DFT results

When RuCl2(CO)3(ads) → RuCl(CO)3(ads) + Cl(ads) on the Ru(0001) surface is calculated with RPBE//rev-vdW-DF2 (remark: it probably has a faster way to split; further bonds break past the saddle), the activation energy (Ea) relative to the adsorbed reactant state is 0.01 eV and the apparent activation barrier, referenced to the gas-phase reactant is -2.68 eV. When the surface reaction PF2_ads → PF_ads + F_ads on IrAl(110), Al/Ir termination is calculated with RPBE//rev-vdW-DF2 (remark: the saddle has no imaginary mode on a rigid slab; an earlier saddle may be higher), the activation energy (Ea) relative to the adsorbed reactant state is 0.58 eV. We ran r²SCAN+rVV10//rev-vdW-DF2 on the elementary step *AlBr → *Al + *Br on Mo(321) (remark: the same calculation in rev-vdW-DF2 missed its lab check) and found that its activation energy (Ea) relative to the adsorbed reactant state is 0.10 eV and its apparent activation barrier, referenced to the gas-phase reactant is -4.28 eV. When scission of surface-bound IrH(PF3)3 into surface-bound IrH(PF3)2 and PF3 on Ir(111) is calculated with RPBE//rev-vdW-DF2 (remark: the saddle is mainly another motion than the bond's breaking), the activation energy (Ea) relative to the adsorbed reactant state is 0.04 eV. We ran rev-vdW-DF2 on the reaction Mo(C6H6)* → Mo* + C6H6* on Si-terminated tetragonal MoSi2(112) (remark: this method missed its lab check; only an estimate, as no saddle converged) and found that its activation energy (Ea) relative to the adsorbed reactant state is 2.14 eV. When cyclo[CCHCH(O)CH2CH2CH]* + * → cyclo[CCCH2CH2CH(O)CH]* + H* over W(110) is calculated with rev-vdW-DF2 (remark: this method missed its lab check), the activation energy (Ea) relative to the adsorbed reactant state is 0.32 eV. We ran rev-vdW-DF2 on the reaction CH3C* → CH3* + C* on Si-terminated NiSi2(111) (remark: this method missed its lab check; a stray imaginary mode, so a lower structure may lie near) and found that its activation energy (Ea) relative to the adsorbed reactant state is 2.21 eV. We ran optB88-vdW//rev-vdW-DF2 on the splitting of Nb(CH3O)5* into Nb(CH3O)4* and CH3O* on the NbSi2(10-12) surface with silicon as the outermost layer (remark: the same calculation in rev-vdW-DF2 missed its lab check; the saddle has no imaginary mode on a rigid slab) and found that its activation energy (Ea) relative to the adsorbed reactant state is 0.11 eV and its apparent activation barrier, referenced to the gas-phase reactant is -2.38 eV. We ran r²SCAN+rVV10//rev-vdW-DF2 on the surface reaction EtCpH(ads) → EtCp(ads) + H(ads) on Rh(211) (EtCpH: 1-ethylcyclopentadiene) (remark: the same calculation in rev-vdW-DF2 missed its lab check; the slab's lower magnetic state isn't used) and found that its activation energy (Ea) relative to the adsorbed reactant state is 0.55 eV and its apparent activation barrier, referenced to the gas-phase reactant is -2.80 eV. When splitting of chemisorbed AlHF into adsorbed AlF and a hydrogen adatom on Al-terminated Al3Ti(110) is calculated with optB88-vdW//rev-vdW-DF2 (remark: the same calculation in rev-vdW-DF2 missed its lab check), the activation energy (Ea) relative to the adsorbed reactant state is 0.47 eV. When the dissociation of CNH* into NH* and C* on Mo/N-terminated β-Mo2N(001) is calculated with RPBE//rev-vdW-DF2 (remark: the program warned about an electronic state; the saddle has no imaginary mode on a rigid slab), the activation energy (Ea) relative to the adsorbed reactant state is 1.40 eV. We ran rev-vdW-DF2 on SiN(a) → N(a) + Si(a) on the CoSi2(111) surface terminated by Si (remark: this method missed its lab check; the surface itself rearranges) and found that its activation energy (Ea) relative to the adsorbed reactant state is 1.26 eV. When the reaction CoO(iPr-amd)* → CoO* + iPr-amd* on Co(0001) (iPr-amd: N,N'-diisopropylacetamidinate) is calculated with r²SCAN+rVV10//rev-vdW-DF2 (remark: the same calculation in rev-vdW-DF2 missed its lab check), the activation energy (Ea) relative to the adsorbed reactant state is 0.95 eV. When the reaction cyclo[C(CH2CH3)CH2CH2CH2CH2]* → cyclo[C(CH2CH3)CH2CH2CH2CH]* + H* on Ni-terminated δ-Ni2Si(100) (axes b < a < c) is calculated with rev-vdW-DF2 (remark: this method missed its lab check), the activation energy (Ea) relative to the adsorbed reactant state is 0.02 eV. When *SiCHCH2 → *CH2CH + *Si on theta-CuAl2(001) (Al-terminated) is calculated with rev-vdW-DF2 (remark: this method missed its lab check; the surface itself rearranges), the activation energy (Ea) relative to the adsorbed reactant state is 0.58 eV. We ran r²SCAN+rVV10//rev-vdW-DF2 on the surface reaction CH3CHCHC_ads → CH2CHCHC_ads + H_ads on NiAl(110), Al/Ni termination (remark: the same calculation in rev-vdW-DF2 missed its lab check) and found that its activation energy (Ea) relative to the adsorbed reactant state is 1.00 eV. We ran r²SCAN+rVV10//rev-vdW-DF2 on the reaction Sc(CH3NC(CH3)NCH2)(Me-amd)* → Sc(Me-amd)* + CH3NC(CH3)NCH2* on Sc/Si-terminated ScSi(010) (axes c < a < b) (Me-amd: N,N'-dimethylacetamidinate) (remark: the same calculation in rev-vdW-DF2 missed its lab check; the program warned about an electronic state) and found that its activation energy (Ea) relative to the adsorbed reactant state is 2.12 eV. We ran rev-vdW-DF2 on the dissociation step CCCC(ad) → CCC(ad) + C(ad) on RhSi(011) with silicon termination (MnP-type unit cell with b < a < c) (remark: this method missed its lab check) and found that its activation energy (Ea) relative to the adsorbed reactant state is 2.09 eV.